DFT results

r2SCAN+rVV10 gives amorphous In–Sn–O (23.9 at.% In, 13.4 at.% Sn and 62.7 at.% O) (remark: a learned potential made the glass) a harmonic cV at 500 K of 0.422 kJ/(kg K) and a harmonic cV at 600 K of 0.435 kJ/(kg K). r2SCAN+rVV10 predicts that amorphous SiB1.5 (2.282 g/cc) (remark: a learned potential made the glass) has a harmonic cV at 100 K of 0.257 kJ/(kg K), a harmonic cV at 150 K of 0.462 kJ/(kg K), a harmonic cV at 200 K of 0.642 kJ/(kg K), a harmonic cV at 250 K of 0.790 kJ/(kg K), a harmonic cV at room temperature of 0.907 kJ/(kg K) and a harmonic cV at 400 K of 1.07 kJ/(kg K).